DFT results

1. copper zinc tin sulphide (I-42m), Re$_{Cu}$, site fraction 1/8: r2SCAN (remark: doubtful: the moment doesn't fit the electron count, so bands are partly filled on this k-mesh) computed gap between filled and empty levels 0.000 eV
2. intermetallic TiVMo$_6$ (P4/mmm), Zr$_{V}$, site fraction 1/4: PBEsol density of states within about 0.4 eV of the Fermi level 0.673 states/eV per atom
3. Cs2LiYI6 (Fm-3m), neutral Cs vacancy, 40-atom cell: LDA (remark: doubtful) net spin moment of the cell 0.001 μB, largest spin moment on one atom 0.000 μB
4. intermetallic Ti$_2$Co$_3$Al (Cmmm): PET-OMat-S (machine-learned potential) formation energy -0.50 eV/atom
5. titanium iron germanide Ti$_2$Fe$_3$Ge$_2$ (R3m): PBEsol+DMFT largest lasting moment of a d shell in the paramagnet 0.731 μB, largest instantaneous moment of a d shell 1.829 μB
6. Ni3V2O8 (Cmce), Nb substituting for V, 1 in 4: r²SCAN+rVV10 net spin moment of the cell 12 μB, largest spin moment on one atom 1.646 μB
7. intermetallic Ba$_2$Mg$_4$Sn$_3$Bi (P-4m2), neutral Bi$_{Ba}$, 30-atom supercell, elemental reference states: r²SCAN+SOC (remark: doubtful: it includes the strain energy of another functional's geometry) formation energy 3.24 eV
8. HfZrCS (P-3m1), Te$_{S}$, site fraction 1/8: SG4 (remark: doubtful: it includes the strain energy of another functional's geometry) substitution energy 2.71 eV
9. Au2Ag (I41/amd), neutral Au interstitial, 24-atom cell, Au-rich: HSE06 (remark: doubtful: it includes the strain energy of another functional's geometry) formation energy 4.35 eV
10. intermetallic Ta$_2$Ru$_3$ (I4/mmm): rMS-RPBEl (remark: doubtful: it includes the strain energy of another functional's geometry) formation energy -0.25 eV/atom
11. HfZr$_3$SeTe$_7$ (Pm), neutral Vac$_{Te}$ (site 2 of 7), 24-atom simulation cell: HSE06+D3(BJ) density of states within about 0.4 eV of the Fermi level 0.221 states/eV per atom
12. Ni2Cu13 (P-1), neutral Cu-on-Ni antisite, 30-atom cell, Cu-rich: MS-PBEl (remark: doubtful: it includes the strain energy of another functional's geometry) formation energy -0.01 eV
13. Ge$_5$Si$_2$C (Cmm2), neutral Vac$_{Ge}$ (site 3 of 3), 32-atom supercell, elemental reference states: LDA (remark: doubtful: it includes the strain energy of another functional's geometry) formation energy 1.59 eV
14. calcium aluminum telluride CaAl$_2$Te$_4$, (100) thin film, thickness ≈ 12 Å, indices referred to the ordered cell, Se substituted for the outermost Te: r2SCAN computed band gap 2.39 eV
15. La2Pd6Al (P-3m1), (10-10) surface, 19.8 Å film: PBEsol work function 3.39 eV
16. (0 0 1)-oriented intermetallic Ti$_6$Ru$_5$Ir surface (Immm), 12.9 Å thin film: PBEsol surface energy 2.77 J/m2